Computed values

Task: estimate the r2SCAN result for N6Ti3V2 in P21/m.
Answer: largest atom-resolved magnetic moment 0.95 μ_B, spontaneous magnetization 0.00 T, absolute value of the spin polarization at E_F 0.00 % and energy gain of the FM state over the most stable alternative spin configuration -19 meV per magnetic atom

Task: estimate the r2SCAN result for InMnPd4 in Cmcm.
Answer: largest atom-resolved magnetic moment 4.16 μ_B, spontaneous magnetization 0.00 T, absolute value of the spin polarization at E_F 0.00 % and energy gain of the FM state over the most stable alternative spin configuration -16 meV per magnetic atom